{"formula": "Ba2CaMgCd2P2As2", "sg": "Cm", "xc": "LDA", "remark": "doubtful: it includes the strain energy of another functional's geometry", "ΔE_mix vs. Cmc21 BaCaCdPAs and Cmc21 BaMgCdPAs [meV/atom]": -3.418}